DFT results

PdRu₆V₅ in No. 71
functional: r²SCAN
electrons per atom (filled shells, V 3d): 3.8
band centre from the Fermi level (filled shells, V 3d): -2.74 eV
electrons per atom (filled shells, Ru 4d): 7.3
band centre from the Fermi level (filled shells, Ru 4d): -3.29 eV
electrons per atom (filled shells, Pd 4d): 9.2
band centre from the Fermi level (filled shells, Pd 4d): -3.70 eV

CuNi₃ in No. 65
functional: r²SCAN
electrons per atom (filled shells, Ni 3d): 8.8
band centre from the Fermi level (filled shells, Ni 3d): -2.05 eV
electrons per atom (filled shells, Cu 3d): 9.7
band centre from the Fermi level (filled shells, Cu 3d): -3.07 eV